Calculated properties

Q: What does r²SCAN+SOC give for the (101̄0) face of Sc₃PtZn₃Si₂ (P6̄2m) (11.3-Å-thick slab)?
A: The DOS within ~0.2 eV of E_F is 0.363 states/eV per atom.

Q: What does mBEEF give for substitutional tungsten on the niobium site (site 1 of 2) in HfZrNb₂N₄ (P3m1) (sublattice concentration 1/8)?
A: The DOS within ~0.4 eV of E_F is 0.253 states/eV per atom.

Task: estimate the r²SCAN+D3(BJ) result for Pb substituting for In (site 2 of 3) in InTe (C2/m) (1 in 18) (remark: doubtful).
Answer: energy of substitution 0.93 eV

Q: What does PBEsol give for substitutional titanium on the indium site in In₂SSe₂ (I4₁md) (sublattice concentration 1/12)?
A: The total magnetization of the cell is 0.928 μB and the highest spin magnetic moment among all atomic sites is 0.497 μB.

Task: estimate the r2SCAN result for CsNaSb (I4/mmm).
Answer: lattice parameter a 5.526 Å and lattice parameter c 16.58 Å

Task: estimate the PBEsol result for substitutional oxygen on the nitrogen site in anti-ReO3-type Na₃N (sublattice concentration 1/8).
Answer: DOS within ~0.4 eV of E_F 0.224 states/eV per atom

Q: What does PBEsol give for a neutral indium interstitial in In₂Ga₂BAs₅ (Cm) (50-atom cell, chemical potentials of the pure elements)?
A: The formation energy E_f is 1.48 eV.

Task: estimate the r2SCAN result for the (1 0 0) face of BeZn₃S₄ (I4̄2m) (7.8-Å-thick slab).
Answer: calculated minimum direct energy gap 1.583 eV

Task: estimate the PBEsol result for RhCo2Ni (P3m1).
Answer: lowest optical-branch frequency at the BZ center (negative for an imaginary mode) 105.1 cm-1

Task: estimate the revTPSS result for the (112̄0) face of MgPbSnSe₃ (P3m1) (8.3-Å-thick slab) (remark: doubtful: it includes the strain energy of another functional's geometry).
Answer: specific surface energy 0.33 J m-2

Q: What does r2SCAN give for C14 YOs₂?
A: The DOS within ~0.4 eV of E_F is 0.871 states/eV per atom.

Q: What does SOGGA11 give for Ba₂Mn₂CoNiP₄ (C222)?
A: The V/N is 18.9 Å³ per atom.

Q: What does SevenNet-l3i5 (machine-learned potential) give for a neutral oxygen vacancy (site 1 of 2) in PdO₂F₂ (P1̄) (30-atom cell, chemical potentials of the pure elements) (remark: doubtful: it includes the strain energy of another functional's geometry)?
A: The formation energy E_f is 0.29 eV.

Task: estimate the PBEsol result for Al3Ga2N3As2 (C2).
Answer: V/N 14.7 Å³ per atom

Q: What does r2SCAN give for Si8C7Ge (Amm2)?
A: The lattice parameter a is 6.388 Å, the cell length b is 6.376 Å and the lattice parameter c is 8.984 Å.

Q: What does r2SCAN give for RbBrCl₂ (R3̄m)?
A: The lattice parameter a is 6.043 Å and the lattice parameter c is 11.66 Å.